Au3Ga (No. 64) by DFT-r2SCAN => net magnetic moment μ 0.0 μB per atom
ThFe4Sb12 (Im-3) by DFT-r2SCAN => net magnetic moment μ 0.0 μB per atom
BeCN2 (No. 36) by DFT-r2SCAN => net magnetic moment μ 0.0 μB per atom
SrFe2Al4Si2 (No. 123) by DFT-r2SCAN => net magnetic moment μ 0.0 μB per atom
delafossite CuRhO2 (R-3m) by DFT-PBEsol => net magnetic moment μ 0.0 μB per atom
FeF4 (R-3c) by r2SCAN+U => net magnetic moment μ 0.0 μB per atom
BaMn3O4 (Pmmm) by r2SCAN+U => net magnetic moment μ 0.0 μB per atom
Re3Cu3As4 (R-3) by DFT-r2SCAN => net magnetic moment μ 0.0 μB per atom